Computed values

crystal  space group  case  functional  remark  result  lab value
tetragonal HfCu  P4/nmm  -  WC  -  mean density of states in a window of roughly ±0.2 eV centred on E_F 0.538 states/eV per atom; mean magnitude of the group velocity on the Fermi surface 4.818 10⁵ m/s  -
tetragonal Zr2CuAs4  P-4m2  +0.75% (001) biaxial strain  HISS  -  mean density of states in a window of roughly ±0.2 eV centred on E_F 0.145 states/eV per atom; E_strain 1.352 meV atom⁻¹; mean biaxial stress (tension positive) 1.557 GPa  -
tetragonal Mg2Ir2P  P4/mbm  -  HSE  -  mean density of states in a window of roughly ±0.2 eV centred on E_F 0.352 states/eV per atom  -
tetragonal CsCo2P2  I4/mmm  -  HSE  -  mean density of states in a window of roughly ±0.2 eV centred on E_F 0.189 states/eV per atom; Hill-averaged shear modulus G_H 50.69 GPa; Young's modulus E in the Hill approximation 121.0 GPa; elastic constant C11 174.9 GPa; elastic constant C12 42.96 GPa; elastic constant C13 26.48 GPa  -
Nb3V2Cr  Cmmm  -  HSEsol  -  mean density of states in a window of roughly ±0.2 eV centred on E_F 0.864 states/eV per atom  -
tetragonal HfZrTi2N4  I4/mmm  -  r²SCAN  -  mean density of states in a window of roughly ±0.2 eV centred on E_F 0.406 states/eV per atom  -
orthorhombic Zr3NiN  Cmcm  -  AM05  -  mean density of states in a window of roughly ±0.2 eV centred on E_F 0.508 states/eV per atom  -
BaZnGa2Si  I-4m2  -  GGA-PBEsol  -  mean density of states in a window of roughly ±0.2 eV centred on E_F 0.293 states/eV per atom; isotropically averaged Drude plasma energy 3.911 eV; unscreened plasma energy in the basal plane 4.381 eV; c-axis unscreened plasma energy 2.736 eV; orientation-averaged ρλ product 21.31 10⁻¹⁶ Ω m²; ρλ figure of merit for basal-plane transport 17.49 10⁻¹⁶ Ω m²  -
trigonal manganese gallium oxide (MnGa2O4)  P-3m1  -  HSE  not the ground state  mean density of states in a window of roughly ±0.2 eV centred on E_F 0.120 states/eV per atom; spin polarization around the Fermi energy 83.50 %; maximum spin magnetic moment on a single atom 4.379 μ_B  MnGa2O4 (cubic, Fd-3m): ordered moment 3.6 μB (for Mn, 4.2 K)
rhombohedral RuPtNiSi3  R3m  -  r²SCAN  -  mean density of states in a window of roughly ±0.2 eV centred on E_F 0.583 states/eV per atom  -
La3AlO  Pm-3m  on the lattice of La3SnO  HISS  doubtful  mean density of states in a window of roughly ±0.2 eV centred on E_F 0.397 states/eV per atom  -
monoclinic NiW3B4  Cm  -  r²SCAN+rVV10  -  mean density of states in a window of roughly ±0.2 eV centred on E_F 0.342 states/eV per atom  -
trigonal Nb2CuCS2  P3m1  -  GGA-PBEsol  -  mean density of states in a window of roughly ±0.2 eV centred on E_F 0.279 states/eV per atom  -
trigonal In3GaNAs3  P3m1  -  MS-B86bl  -  mean density of states in a window of roughly ±0.2 eV centred on E_F 0.095 states/eV per atom  -
orthorhombic HfTi2AlC4  Pmmm  using the HfZr2AlC4 cell parameters  r²SCAN-L  -  mean density of states in a window of roughly ±0.2 eV centred on E_F 0.396 states/eV per atom  -
tetragonal YZn5Sb  P4/mmm  -  sX-LDA  -  mean density of states in a window of roughly ±0.2 eV centred on E_F 0.419 states/eV per atom  -
Ta2V2WMo  P4mm  on the lattice of Ta2V2WCr  r²SCAN  -  mean density of states in a window of roughly ±0.2 eV centred on E_F 0.984 states/eV per atom  -
tetragonal MgFeNi2C  P4/mmm  under uniaxial strain of -0.5% in the [100] direction  MS-PBEl  -  mean density of states in a window of roughly ±0.2 eV centred on E_F 0.629 states/eV per atom; spin polarization around the Fermi energy 42.23 %; maximum spin magnetic moment on a single atom 1.803 μ_B  -
orthorhombic Ti2PtAl3  Cmmm  -  HISS  -  mean density of states in a window of roughly ±0.2 eV centred on E_F 0.278 states/eV per atom  -
cubic Mg2NiCu  Fm-3m  -  MS2  -  mean density of states in a window of roughly ±0.2 eV centred on E_F 0.428 states/eV per atom; mean magnitude of the group velocity on the Fermi surface 7.712 10⁵ m/s  -
tetragonal WCu4  I4/m  -  LDA  -  mean density of states in a window of roughly ±0.2 eV centred on E_F 0.699 states/eV per atom  -
orthorhombic Y2PtSi  Amm2  -  r²SCAN+rVV10  -  mean density of states in a window of roughly ±0.2 eV centred on E_F 0.573 states/eV per atom; mean magnitude of the group velocity on the Fermi surface 3.359 10⁵ m/s  -
MgHfPtZn  F-43m  at 10 GPa  optPBE-vdW  -  mean density of states in a window of roughly ±0.2 eV centred on E_F 0.440 states/eV per atom; mean magnitude of the group velocity on the Fermi surface 4.284 10⁵ m/s  -
rhombohedral CaVSb2  R3m  -  r²SCAN  -  mean density of states in a window of roughly ±0.2 eV centred on E_F 0.720 states/eV per atom; mean magnitude of the group velocity on the Fermi surface 3.243 10⁵ m/s; spin polarization around the Fermi energy 48.82 %; maximum spin magnetic moment on a single atom 2.165 μ_B  -